First-principles data

1. AgPb2IO6 (space group Pa-3), gap: HSE06, wavelength: 193, period: 100, width: 30, height: 150: r2SCAN+U with the gap of HSE06, with independent particles film's refractive index n at 193 nm 2.45, film's extinction coefficient k at 193 nm 0.93
2. Si3Se5S (space group P42/m), gap: HSE06, wavelength: 193, period: 100, width: 30, height: 150: r2SCAN with the gap of HSE06, with independent particles film's refractive index n at 193 nm 2.35, film's extinction coefficient k at 193 nm 1.26
3. Sr5Ge2N6 (space group C2/c), gap: HSE06, wavelength: 193, period: 100, width: 30, height: 150: r2SCAN with the gap of HSE06, with independent particles film's refractive index n at 193 nm 2.29, film's extinction coefficient k at 193 nm 1.11
4. GaVO4 (space group P-1), gap: G0W0, wavelength: 193, period: 100, width: 30, height: 150: r2SCAN with the gap of G₀W₀@r2SCAN, with independent particles film's refractive index n at 193 nm 2.24, film's extinction coefficient k at 193 nm 1.15
5. Bi2CaO4 (space group P-1), gap: own, wavelength: 193, period: 100, width: 30, height: 150: r2SCAN, with independent particles film's refractive index n at 193 nm 2.03, film's extinction coefficient k at 193 nm 1.35
6. Sn4CrZn7N12 (space group Pmn21), gap: HSE06, wavelength: 193, period: 100, width: 30, height: 150: r2SCAN with the gap of HSE06, with independent particles film's refractive index n at 193 nm 2.21, film's extinction coefficient k at 193 nm 1.27
7. Al2Ga3In3Mg8Sr4N16 (space group Pm), gap: HSE06, wavelength: 193, period: 100, width: 28, height: 150: r2SCAN with the gap of HSE06, with independent particles film's refractive index n at 193 nm 2.21, film's extinction coefficient k at 193 nm 1.17
8. MgCa3Te2Br4 (space group R3m), gap: HSE06, wavelength: 193, period: 100, width: 30, height: 150: r2SCAN+rVV10 with the gap of HSE06, with independent particles film's refractive index n at 193 nm 2.24, film's extinction coefficient k at 193 nm 1.39
9. Ag3PS4 (space group Pmn21), gap: own, wavelength: 193, period: 100, width: 30, height: 150: r2SCAN+rVV10, with independent particles film's refractive index n at 193 nm 2.24, film's extinction coefficient k at 193 nm 1.45
10. MnWO4 (space group P2/c), gap: HSE06, wavelength: 193, period: 100, width: 30, height: 125: r2SCAN+U with the gap of HSE06, with independent particles film's refractive index n at 193 nm 2.28, film's extinction coefficient k at 193 nm 1.17
11. Co2Mn10S7 (space group P-4m2), gap: HSE06, wavelength: 193, period: 100, width: 30, height: 150: r2SCAN, with independent particles film's refractive index n at 193 nm 1.98, film's extinction coefficient k at 193 nm 1.27